Computed values

Crystal; Space group; System; Theory; Smallest-magnitude principal value of the ¹⁴N hyperfine tensor [MHz]; ¹⁴N HFC principal value A_ii (second largest in magnitude) [MHz]; Largest-magnitude principal value of the ¹⁴N hyperfine tensor [MHz]; Core polarisation term of the ¹⁴N isotropic HFCC [MHz]
wurtzite aluminum nitride; P63mc, #186; chromium substitutional on aluminum, charge +1, spin 1, about C3v symmetry, nucleus: N with 1 Cr at 1.86 Å and 3 Al at 1.93 to 1.94 Å, 1.86 Å from the atom with the most spin, mean of 3 alike; HSE06; -2.41; -3.19; -6.39; 0.76